Calculated properties

BaSi5BO2N7 (space group P1, No. 1) by r2SCAN => crystallographic density D_x 3.86 g/cm3, energy above the lowest-energy combination of other phases 69 meV per atom, crystal binding energy relative to isolated atoms 6.09 eV atom⁻¹
Ba4Ce2BiNbO12 (space group R-3), (0001) surface by r2SCAN => E_vac − E_VBM 3.30 eV
BaPt5(21-31) surface (space group P6/mmm, No. 191) by r2SCAN => specific surface energy 1.50 J/m²
Pa2Sc6C7 (space group Fm-3m) by r2SCAN => mean atomic volume 15.1 Å³/atom
ScTiW2 (space group Fm-3m, No. 225) by r2SCAN => crystallographic density D_x 11.32 g/cm3, energy above the lowest-energy combination of other phases 499 meV per atom, crystal binding energy relative to isolated atoms 5.72 eV atom⁻¹, D(E_F) 1.67 per eV per atom
KAgSc2O4(0001) surface (space group P-3m1, No. 164) by r2SCAN+rVV10 => specific surface energy 1.03 J/m²
Nb2MoO8 (space group Cmcm) by HSE06 => calculated E_g^dir 2.35 eV, calculated E_gap with SO coupling 2.34 eV
AgMnVO4 (space group Pnma) by r2SCAN+U+rVV10 => bulk modulus B_0 110 GPa
Sr3Ca3Mn5TiO18 (space group I-4, No. 82) by r2SCAN+U => mean atomic volume 10.8 Å³/atom
K4ZnSe3 (space group P2_1/m, No. 11) by r2SCAN+rVV10 => crystallographic density D_x 2.90 g/cm3, energy above the lowest-energy combination of other phases 40 meV per atom, crystal binding energy relative to isolated atoms 2.91 eV atom⁻¹
Th3InN (space group Pm-3m) by r2SCAN => crystallographic density D_x 10.92 g/cm3, energy above the lowest-energy combination of other phases 22 meV per atom, crystal binding energy relative to isolated atoms 5.84 eV atom⁻¹, D(E_F) 0.87 per eV per atom
HfFeAl (space group Cmcm, No. 63) by r2SCAN => net magnetization 0.48 μB per atom
Mn5RuN2(010) surface (space group Cmmm, No. 65) by r2SCAN => specific surface energy 0.86 J/m²
HfGeSi (space group Cmcm, No. 63) by PBEsol => calculated energy gap 0.00 eV
KNa3Ge12P12 (space group P4/m) by r2SCAN+rVV10 => mean atomic volume 22.4 Å³/atom
Tl3TaTe4 (space group I-43m, No. 217) by r2SCAN+rVV10 => shear modulus of elasticity 8 GPa, elastic modulus 20 GPa